Calculated properties

RbMnNpO6 (P312) was studied in r2SCAN shifted to the HSE06 gap, where its lowest photon energy with direct absorption coefficient α$_{dir}$ ≥ 1 μm⁻¹ equals 2.94 eV, its calculated absorption onset relative to the band gap equals 0.05 eV, its lowest photon energy with direct absorption coefficient α$_{dir}$ ≥ 10 μm⁻¹ equals 3.82 eV, its direct absorption coefficient at 589 nm equals 0.00 per μm and its ideal solar cell efficiency for a 0.5 μm thick absorber with direct absorption only equals 4.7 %.